compound & space group & method & result \\
\hline
Ca5PtGa2 & No. 140 & DFT-r2SCAN & field gradient Vzz (Pt) -9.90 ×10²¹ V/m²; field gradient's asymmetry (Pt) 0.00 \\
Ca2Au6In & No. 164 & DFT-r2SCAN & field gradient Vzz (Au) -8.96 ×10²¹ V/m²; field gradient's asymmetry (Au) 0.06 \\